{"compound": "α-cristobalite SiO2(101) with 4.9 single silanols per nm²", "system": "band of the bend of OH bonded to Hf and Si (one mode per cell) at the reacting site after the step O-HfCl3* + H2Se → O-HfCl2(SeH)* + HCl (earlier: HfCl4 binds at O-H and loses Cl as HCl), 1.6 nm² cell", "method": "PBEsol", "remark": "not checked against measurements; the product may have lower forms; rough, from few k-points", "absolute IR intensity A per cell (E ∥ surface, both directions summed) [km/mol]": 100}
{"compound": "β-Si3N4(0001) with 6.0 NH2/nm² and 6.0 NH/nm²", "system": "band of the antisymmetric N-H stretch of weakly hydrogen-bonded NH2 bonded to Hf and Si (2 modes per cell) at the reacting site after the step N-HfCl3* + N2H4 → N-HfCl2(NHNH2)* + HCl (earlier: HfCl4 binds at N-H and loses Cl as HCl), 1.5 nm² supercell", "method": "rev-vdW-DF2", "remark": "the product may have lower forms", "average length of the bonds undergoing the stretching vibration [Å]": 1.024}
{"compound": "single argon atom on a suspended single-layer 1H-MoSe2 membrane with one selenium atom missing from its upper side", "method": "r²SCAN+rVV10", "remark": "r2SCAN+rVV10 missed its lab check on the few such cases measured; bonds of the sheet break open; new bonds form within the sheet", "energy of the penetration transition state with respect to the free gas [eV]": 8.04, "translocation barrier from the upper-side physisorption well [eV]": 8.19}
{"compound": "cleavage of the Y–O bond by HF in water for the YCl2(H2O)-OY(OH)2(H2O) cluster model of Y2O3", "system": "1 M etchant, 3 more waters treated explicitly, bond from the metal to the incoming group forms first", "method": "ωB97M-V/SMD//B3LYP-D4", "remark": "this method missed its lab check; includes the metal's uptake of water; the metal may hold too few waters; forms with a further bridge, which can be much lower, were left out", "free energy at 25 °C of the intermediate with the bond unbroken and a new non-aqua ligand on the metal centre, relative to the isolated reactants [kJ mol⁻¹]": -159.5, "Gibbs free energy of TS2 (Y–O bond cleavage) relative to the separated reactants at 25 °C [kJ mol⁻¹]": -104.8, "Gibbs energy ΔG of the post-reactive complex relative to the reactants at infinite separation (25 °C) [kJ mol⁻¹]": -119.5}
{"compound": "cyclo[CH2CH2CH2CH2CH2CH2](ads) → cyclo[CH2CH2CH2CH2CH2CH](ads) + H(ads) on Si-terminated C49-phase TiSi2(021) (axis convention a < c < b)", "method": "rev-vdW-DF2", "remark": "this method missed its lab check", "activation barrier relative to the adsorbed reactant [eV]": 1.40, "ETS relative to the gas-phase reactant [eV]": 1.00}
{"compound": "CH3CH2I* → CH2CH2I* + H* on Ru(0001) precovered with 4.9 I/nm²", "system": "1.02 nm² surface supercell", "method": "r²SCAN+rVV10//rev-vdW-DF2", "remark": "the same calculation in rev-vdW-DF2 missed its lab check on clean surfaces' barriers; the clean surface's value is doubtful", "transition-state energy relative to that on the clean surface, both referenced to the gas phase [eV]": 1.71}
{"compound": "hafnium zirconium oxide HfZrO4", "space_group": "Pc", "system": "substitutional scandium impurity at the hafnium site adjacent to a substitutional titanium impurity at the hafnium site, polar orthorhombic phase, Hf and Zr in alternate (001) planes, charge 0, spin 1/2, about C1 symmetry, nucleus: Sc with 7 O at 2.10 to 2.32 Å, part of the defect, 2.16 Å from the atom with the most spin", "method": "HSE06", "remark": "transition-metal guests' couplings missed their lab check; a lower, rearranged state exists", "⁴⁵Sc principal hyperfine coupling constant (smallest in magnitude) [MHz]": -14.2, "⁴⁵Sc A-tensor principal component of intermediate magnitude [MHz]": -14.8, "largest-magnitude principal ⁴⁵Sc HFCC [MHz]": -15.3, "⁴⁵Sc contact hyperfine coupling due to core spin polarization [MHz]": 1.33}
{"compound": "monoclinic HfO2", "space_group": "P21/c", "system": "W on Hf's site next to a vacancy of O, charge -2, spin 1, on the O site with 3 Hf at a mean 2.08 Å, about C1 symmetry, nucleus: W with 4 O at 2.06 to 2.18 Å and 2 Hf at 2.75 to 2.77 Å, part of the defect and with the most spin", "method": "DD-PBE0 on HSE06 geometries", "remark": "the ground state is unsure", "spin-up minus spin-down electron count in the atom's Voronoi cell [electrons]": 1.285}
{"compound": "molybdenum (110) (clean starting surface, added fluorine coverage 4.8 nm⁻²)", "system": "recoil ejection of MoF from the surface, outward normal recoil on the MoF moiety as a whole, bridging ligands shared with neighbours included, surface coordination 10 Mo-Mo/1 Mo-F/2 F-Mo, Mo 1.37 Å down from the highest atom, 0.84 nm² surface cell, 0 K", "method": "r2SCAN", "remark": "this method missed its lab check on differences between elements' cohesive energies", "E_removal (neutral MoF to infinite separation, unrelaxed) [eV]": 8.54}
{"compound": "a-InGaZnO (In:Ga:Zn = 2:1:2)", "system": "O atom (bonded to 3 In and 1 Zn; 3.89 Å from the defect) at an O vacancy (charge +2; the missing O was bonded to 1 In, 1 Ga and 1 Zn; nearest metals Ga at 1.9 Å, Zn at 2.0 Å, In at 2.6 Å, Ga at 3.3 Å and Ga at 3.3 Å)", "method": "LAK on r²SCAN geometries", "remark": "such values missed their lab check; a learned potential made the glass; includes a lasting rearrangement of the glass; the sign means little, as η is near 1", "¹⁷O quadrupole coupling constant (C_Q) [MHz]": -3.00}
{"compound": "B3-type BeO with Mg at 4.17% cation-site occupancy", "system": "stress-free, Be46Mg2O48 SQS supercell, one configuration", "method": "HSE06 on r²SCAN+rVV10 geometries", "remark": "not checked against measurements", "valence band offset relative to the wurtzite phase (anion-aligned) [eV]": -0.04, "CBM relative to wurtzite CBM (aligned at the anions) [eV]": -0.62}
{"compound": "InAs (F-43m) with Mn on 3.12% of the In sites (5.6×10²⁰ cm⁻³)", "system": "periodic array of neutral dopants, at the undoped r2SCAN+rVV10 lattice, no spin-orbit coupling", "method": "TASK on r²SCAN geometries", "remark": "not checked against measurements", "computed host Eg without dopants [eV]": 0.673}
{"compound": "polar orthorhombic (Pca21) Hf0.5Zr0.5O2 with Mg on 6.25% of the cation sites and compensating vacancies on 3.12% of the O sites", "system": "(111) film at 0% biaxial strain, one quasi-random Hf15Zr15Mg2O62 cell, uniform polarization reversal through the tetragonal structure", "method": "r2SCAN", "remark": "not checked against measurements; the tetragonal structure is distorted", "ferroelectric switching barrier [meV per formula unit]": 34.2, "total energy change on polarization reversal with the dopant configuration frozen [meV per formula unit]": 5.5, "c-axis spontaneous polarization, half the polarization change on switching [μC/cm2]": 44.4}
{"compound": "bare AlN(10-10)", "system": "band of the umbrella of CH3 bonded to N (mixed with the antisymmetric deformation of CH3 bonded to N; 7 modes per cell) at the reacting site after the step Hf(NMe2)4 → Hf(NMe2)3* + NMe2*, 0.9 nm² cell", "method": "r²SCAN+rVV10", "remark": "the product may have lower forms", "position of the band's lowest-lying mode in the harmonic approximation [cm⁻¹]": 1385, "harmonic wavenumber of the highest mode in the band [cm⁻¹]": 1455}
{"compound": "symmetrically dimerized bare diamond(100)(2×1) surface", "system": "Cl atom (bonded to Hf; Cl-Hf 2.31 Å; one of 2 alike) of intact adsorbed HfCl4, surface coverage 0.99 nm⁻²", "method": "HSE06 ΔSCF on r²SCAN+rVV10 geometries", "remark": "not checked against measurements; a lower magnetic state wasn't used", "Cl 2p3/2 binding energy shift relative to Cl bonded to Hf in gas-phase HfCl4 [eV]": -1.46}
{"compound": "SiCl3OC(CH3)(CHC(CH3)(O))(ads) → acac(ads) + SiCl3(ads) on NiSi(010) with Ni/Si termination (axes b < a < c)", "system": "acac: acetylacetonate", "method": "rev-vdW-DF2", "remark": "this method missed its lab check; the path may rise further; only an estimate, as no saddle converged", "ETS relative to the gas-phase reactant [eV]": -1.97}